DFT results

1. amorphous MoO3 with 4.1 OH per nm² (a model of molybdenum's native oxide), tetrakis(dimethylamido)hafnium adsorbed on a full inhibitor layer of pyridine (bound by pyridine → C5H4N* + H*; 2.0 per nm²), 1.46 nm² cell: r2SCAN+rVV10 (remark: not checked against measurements; one patch of a glass that a learned potential made) adsorption energy of the intact molecule, negative when bound -1.04 eV
2. a-HfO2 (6.7 OH/nm²), (cyclopentadienyl)tris(dimethylamido)zirconium adsorbed on a full inhibitor layer of (dimethylamino)trimethylsilane (bound by SiMe3(NMe2) + H* → SiC3H9* + C2H7N; 2.5 per nm²), 1.19 nm² cell: HSE06-D3(BJ)//r2SCAN+rVV10 (remark: not checked against measurements; one patch of a glass that a learned potential made) adsorption energy of the intact molecule, negative when bound -0.90 eV
3. bare TiN(100) surface, tricarbonyl(cycloheptatriene)molybdenum adsorbed on a full inhibitor layer of aniline (bound by aniline → C6H6N* + ½ H2; 4.5 per nm²), less one molecule per cell,, 1.78 nm² cell: optB88-vdW//r2SCAN+rVV10 (remark: not checked against measurements; its electronic state is in doubt) adsorption energy of the intact molecule, negative when bound -1.02 eV
4. H-covered Ru(0001) (1 ML, fcc sites), tetrakis(dimethylamido)hafnium adsorbed, 1.01 nm² cell: RPBE//r2SCAN+rVV10 (remark: not checked against measurements) adsorption energy of the intact molecule, negative when bound 1.31 eV
5. clean Mo(110) surface, MoCl5 adsorbed on a full inhibitor layer of butyltrihydroxysilane (bound by Si(nBu)(OH)3 → SiC4H11O3* + ½ H2; 5.2 per nm²), 1.54 nm² cell: rev-vdW-DF2//r2SCAN+rVV10 (remark: not checked against measurements; the adsorbed precursor is ionized, so this holds only at about one per cell; the reference layer relaxed to a lower form) adsorption energy of the intact molecule, negative when bound -1.39 eV
6. a-SiO2 (4.1 OH/nm²), bis(N,N'-diisopropylacetamidinato)manganese adsorbed, 1.45 nm² cell: r2SCAN+rVV10 (remark: not checked against measurements; one patch of a glass that a learned potential made; the slab has a lower form) adsorption energy of the intact molecule, negative when bound -1.78 eV
7. clean Cu(111) surface, bis(ethylcyclopentadienyl)ruthenium adsorbed on a full inhibitor layer of thiophene (bound by thiophene → C4H3S* + ½ H2; 4.7 per nm²), 1.48 nm² cell: optB88-vdW//r2SCAN+rVV10 (remark: not checked against measurements) adsorption energy of the intact molecule, negative when bound -0.91 eV
8. O-Ru(C5H5)*-bearing amorphous Al2O3 (7.2 OH per nm²) from O-H* + Ru(C5H5)2 → O-Ru(C5H5)* + C5H6, H2 adsorbed, 1.11 nm² cell: HSE06-D3(BJ)//r2SCAN+rVV10 (remark: not checked against measurements; a bond of the adsorbed molecule is much longer than in the gas; one patch of a glass that a learned potential made; the slab has a lower form) adsorption energy of the intact molecule, negative when bound -0.18 eV
9. CoSi2(111) terminating in a Si-Co-Si sandwich layer, without adsorbates, aniline adsorbed, 1.10 nm² cell: optB88-vdW//r2SCAN+rVV10 (remark: not checked against measurements) adsorption energy of the intact molecule, negative when bound -1.08 eV
10. hydroxylated m-ZrO2(-111) with 4.5 × 10¹⁴ bridging OH/cm², tetrakis(dimethylamido)zirconium adsorbed on a full inhibitor layer of acetic acid (bound by AcOH + OH* → C2H3O2* + H2O; 4.5 per nm²), 1.33 nm² cell: optB88-vdW//r2SCAN+rVV10 (remark: not checked against measurements) adsorption energy of the intact molecule, negative when bound -1.19 eV
11. clean W(110) surface, MoCl5 adsorbed on a full inhibitor layer of benzenethiol (bound by PhSH → C6H5S* + ½ H2; 2.0 per nm²), less one molecule per cell,, 1.48 nm² cell: optB88-vdW//r2SCAN+rVV10 (remark: not checked against measurements) adsorption energy of the intact molecule, negative when bound -6.33 eV
12. wurtzite CoO(0001) with 5.7 bridging OH per nm² (a model of cobalt's native oxide), tricarbonyl(trimethylenemethane)ruthenium adsorbed on a full inhibitor layer of butylphosphonic acid (bound by BuPO3H2 → PC4H10O3* + H*; 2.8 per nm²), less one molecule per cell,, 1.40 nm² cell: optB88-vdW//r2SCAN+rVV10 (remark: not checked against measurements; this method nearly closes the oxide's gap) adsorption energy of the intact molecule, negative when bound -1.20 eV
13. amorphous-like RuO2 layer on Ru(0001) with 3.8 surface OH per nm² (modelling Ru's native oxide), bis(ethylcyclopentadienyl)ruthenium adsorbed on a full inhibitor layer of pyridine (bound by pyridine → pyridine*; 1.9 per nm²), 1.57 nm² cell: optB88-vdW//r2SCAN+rVV10 (remark: not checked against measurements; its electronic state is in doubt; one patch of a glass that a learned potential made; the reference layer relaxed to a lower form) adsorption energy of the intact molecule, negative when bound -1.39 eV
14. amorphous Si3N4 with 4.3 NH2 and 4.3 NH per nm², carrying the product of N-H* + CoCp2 → N-Co(C5H5)* + CpH, H2 adsorbed, 1.16 nm² cell: rev-vdW-DF2//r2SCAN+rVV10 (remark: not checked against measurements; a bond of the adsorbed molecule is much longer than in the gas; includes a rearrangement of the surface; one patch of a glass that a learned potential made; the precursor's own reaction is doubtful; the reference surface relaxed to a lower form; the slab has a lower form) adsorption energy of the intact molecule, negative when bound -0.28 eV
15. OH-functionalized 4H-SiC(0001) with one group on each top-layer Si atom, methoxo(methyl)bis(methylcyclopentadienyl)hafnium adsorbed, 0.98 nm² cell: HSE06-D3(BJ)//r2SCAN+rVV10 (remark: not checked against measurements; on the hexagonally stacked one of this polytype's two terraces) adsorption energy of the intact molecule, negative when bound -0.87 eV
16. H/Si0.5Ge0.5(100)-(2×1) (two H per dimer, one on each atom), tricarbonyl(2,3-dimethylbutadiene)ruthenium adsorbed, 1.22 nm² cell: HSE06-D3(BJ)//r2SCAN+rVV10 (remark: not checked against measurements; one random arrangement of the alloy) adsorption energy of the intact molecule, negative when bound -0.70 eV